Computed values

| Formula | Case | Functional | Remark | Result |
|---|---|---|---|---|
| amorphous HfO2 with 6.7 OH per nm² | reaction [C2H3O2]* + HfCpCl3 → Cl* + [C2H3O2]Hf(C5H5)Cl2* (HfCpCl3 = trichloro(cyclopentadienyl)hafnium) at a full inhibitor layer of acetic acid (bound by AcOH + OH* → C2H3O2* + H2O; 6.7 per nm²), less one molecule per cell,, 1.19 nm² cell, gas at 10 Pa | transition-state theory on HSE06-D3(BJ)//r2SCAN+rVV10 | not checked against measurements; an unconfirmed saddle; one patch of a glass that a learned potential made; other bonds change too; the product can fall back, so it assumes a further step that takes 1 s; with estimated vibrations | log10 of net reaction events per site per second at 150 °C, disregarding competing reactions -11.2; log10 of net reaction events per site per second at 250 °C, disregarding competing reactions -11.0; log10 of net reaction events per site per second at 350 °C, disregarding competing reactions -11.6 |
| α-cristobalite SiO2(101) with a surface Si-H density of 4.9 nm⁻² | reaction Si-H* + RuO4 → Si-(RuO4·H)*, slab cell with a surface area of 1.63 nm² | HSE06-D3(BJ)//r2SCAN+rVV10 | r2SCAN+rVV10 missed its lab check on barriers | transition-state energy referenced to the reactants at infinite separation 0.04 eV |
| bare TiN(100) | reaction MoO2Cl2 → MoO2Cl* + Cl* at a full inhibitor layer of 2,2,6,6-tetramethyl-3,5-heptanedione (enol) (bound by Hthd → C11H19O2* + ½ H2; 1.7 per nm²), 1.78 nm² cell, gas at 10 Pa | transition-state theory on r2SCAN+rVV10 | not checked against measurements; from a constrained structure, not a true saddle; its electronic state is in doubt; the rate leaves out the wait in a deeper state, so may be far too fast; the top may be a constrained point on the way into the layer; with estimated vibrations | log10 of the back-reaction rate constant in s⁻¹ at 400 °C -8.4; log10 of the reaction probability per surface collision at 400 °C 0.0 |
| pristine W(110) | reaction C4H4N* + H2 → pyrrole + H* at a full inhibitor layer of pyrrole (bound by pyrrole → C4H4N* + ½ H2; 4.7 per nm²), supercell area 1.48 nm², p_gas = 10 Pa | transition-state theory on optB88-vdW//r2SCAN+rVV10 | r2SCAN+rVV10 missed its lab check on layers' densities and losses | Arrhenius activation energy for desorption of the gaseous product at 250 °C 1.07 eV; lg(k_des/s⁻¹) for gaseous product desorption, T = 250 °C 8.6 |
| bare Ru(0001) | reaction HfCp(NMe2)3 → C11H22HfN3* + H* (by C-H scission; HfCp(NMe2)3 = (cyclopentadienyl)tris(dimethylamido)hafnium) at a full inhibitor layer of butyl(dimethylamino)dimethylsilane (bound by SiMe2(nBu)(NMe2) → SiC8H20N* + ½ H2; 1.9 per nm²), 1.57 nm² cell, gas at 10 Pa | transition-state theory on r2SCAN+rVV10 | not checked against measurements; a product has no bond to the surface, and might desorb; assumes that the H is carried off; the inhibitors move aside, over an unknown barrier; with estimated vibrations | log10 of net reaction events per site per second at 150 °C, disregarding competing reactions -12.3; log10 of net reaction events per site per second at 250 °C, disregarding competing reactions -11.3; log10 of net reaction events per site per second at 350 °C, disregarding competing reactions -10.6 |